{"compound": "CH2C(O)CHCO* → CH2C(CH)O* + CO* on Ru(0001)", "method": "optB88-vdW//rev-vdW-DF2", "remark": "the same calculation in rev-vdW-DF2 missed its lab check", "activation energy from the adsorbed reactant [eV]": 0.96}